DFT results

r2SCAN molecular dynamics predicts that a recoiling O atom in HfO₂ (monoclinic baddeleyite structure, axes a < b < c, β = 99°, bonded to 3 Hf, 192-atom cell at 0 K, kicked along [0.56 1 0.7], 55° from pointing at a bonded neighbour, on a line that passes 0.8 Å from the O atom 2.7 Å ahead, one trajectory after a recoil of 35.7 eV) has a potential energy over the perfect crystal's (at 27.45 fs) of 19.48 eV, a potential energy over the perfect crystal's (at 41.53 fs) of 21.21 eV, a potential energy over the perfect crystal's (at 62.5 fs) of 23.78 eV, a potential energy over the perfect crystal's (at 93.56 fs) of 24.69 eV, a potential energy over the perfect crystal's (at 140.06 fs) of 20.01 eV and a potential energy over the perfect crystal's (at 208.1 fs) of 18.83 eV.
r²SCAN gives a recoiling Al atom in AlAs (space group F4̄3m) (bonded to 4 As, 144-atom cell at 0 K, kicked about 3° off [110], 38° from pointing at a bonded neighbour, on a line that passes 0.2 Å from the Al atom 4.0 Å ahead, one trajectory after a recoil of 11.9 eV) (remark: not checked against measurements) a potential energy over the perfect crystal's (at the trajectory's highest frame) of 10.62 eV.
r2SCAN molecular dynamics predicts that a recoiling Si atom in ordered Si₀.₅Ge₀.₅ (space group F4̄3m) (bonded to 4 Ge, 144-atom cell at 0 K, kicked along [-1 0.15 0.55], 46° from pointing at a bonded neighbour, on a line that passes 1.1 Å from the Ge atom 4.5 Å ahead, one trajectory after a recoil of 29.7 eV) has a potential energy over the perfect crystal's (at 37.41 fs) of 10.26 eV, a potential energy over the perfect crystal's (at 56.52 fs) of 15.73 eV, a potential energy over the perfect crystal's (at 82.46 fs) of 18.23 eV, a potential energy over the perfect crystal's (at 125.42 fs) of 23.75 eV, a potential energy over the perfect crystal's (at 185.04 fs) of 22.45 eV and a potential energy over the perfect crystal's (at 279.22 fs) of 17.80 eV.
HSE06 on r2SCAN geometries predicts that a recoiling O atom in Si₂N₂O (sinoite structure, axes c < b < a, bonded to 2 Si, 200-atom cell at 0 K, kicked about 3° off [100], 18° from pointing at a bonded neighbour, on a line that passes 0.5 Å from the Si atom 1.6 Å ahead, one trajectory after a recoil of 35.7 eV) (remark: not checked against measurements) has a potential energy over the perfect crystal's (at the trajectory's highest frame) of 28.08 eV.
r2SCAN molecular dynamics predicts that a recoiling Ga atom in GaN (space group P63mc) (wurtzite structure, bonded to 4 N, 192-atom cell at 0 K, kicked along [-0.52 1 -0.48 0.13], 41° from pointing at a bonded neighbour, on a line that passes 0.5 Å from the Ga atom 3.2 Å ahead, one trajectory after a recoil of 46.9 eV) has a potential energy over the perfect crystal's (at 5.93 fs) of 3.84 eV, a potential energy over the perfect crystal's (at 7.94 fs) of 5.77 eV, a potential energy over the perfect crystal's (at 12.11 fs) of 8.69 eV, a potential energy over the perfect crystal's (at 17.77 fs) of 18.58 eV, a potential energy over the perfect crystal's (at 26.19 fs) of 19.93 eV and a potential energy over the perfect crystal's (at 39.23 fs) of 20.98 eV.
r2SCAN molecular dynamics gives a recoiling Sb atom in AlSb (space group F4̄3m) (bonded to 4 Al, 144-atom cell at 0 K, kicked along [-0.2 -1 -0.57], 29° from pointing at a bonded neighbour, on a line that passes 1.3 Å from the Al atom 2.3 Å ahead, one trajectory after a recoil of 17.2 eV) a potential energy over the perfect crystal's (at 7.33 fs) of 0.73 eV, a potential energy over the perfect crystal's (at 11.77 fs) of 1.86 eV, a potential energy over the perfect crystal's (at 16.43 fs) of 3.15 eV, a potential energy over the perfect crystal's (at 24.08 fs) of 4.01 eV, a potential energy over the perfect crystal's (at 35.33 fs) of 4.73 eV and a potential energy over the perfect crystal's (at 50.31 fs) of 6.87 eV.
RPBE on r2SCAN geometries gives a recoiling B atom in BN (space group F4̄3m) (bonded to 4 N, 184-atom cell at 0 K, kicked about 3° off [110], 38° from pointing at a bonded neighbour, on a line that passes 0.1 Å from the B atom 2.5 Å ahead, one trajectory after a recoil of 27.1 eV) (remark: not checked against measurements) a potential energy over the perfect crystal's (at the trajectory's highest frame) of 22.08 eV.
r2SCAN molecular dynamics predicts that a recoiling As atom in InGaAs2 (CuAu-ordered zinc blende structure, bonded to 2 Ga and 2 In, 144-atom cell at 0 K, kicked along [1 -0.03 0.14], 47° from pointing at a bonded neighbour, on a line that passes 1.8 Å from the Ga atom 4.5 Å ahead, one trajectory after a recoil of 11.9 eV) has a potential energy over the perfect crystal's (at 678.45 fs) of 8.19 eV.
HSE06 on r2SCAN geometries gives a recoiling C atom in SiC (space group P63mc) (4H polytype, on one of the polytype's inequivalent sites, bonded to 4 Si, 192-atom cell at 0 K, kicked along [0.01 0.04 -0.05 1], 69° from pointing at a bonded neighbour, on a line that passes 0.1 Å from the Si atom 3.1 Å ahead, one trajectory after a recoil of 67.5 eV) (remark: not checked against measurements) a potential energy over the perfect crystal's (at the trajectory's highest frame) of 52.60 eV.